Computed values

Calculations on BeMg₂O₃ (Imm2, orthorhombic) with LDA (remark: doubtful: it includes the strain energy of another functional's geometry) yield an enthalpy of formation of -2.93 eV per atom. With r²SCAN, we obtain for Ca₂AgSn (Fm3̄m, cubic) a V/N of 26.5 Å³ per atom.